{"compound": "ordered Mg0.2Zn0.8S", "space_group": "R3m, rhombohedral", "system": "(0001)-plane biaxial strain: +3%", "method": "GGA-PBEsol", "lattice constant a [Å]": 3.938, "lattice constant c [Å]": 46.15, "density [g/cm³]": 3.586, "mean distance to the nearest neighbour [Å]": 2.344, "shortest distance from S to its first shell of neighbours [Å]": 2.328, "longest distance from S to its first shell of neighbours [Å]": 2.455}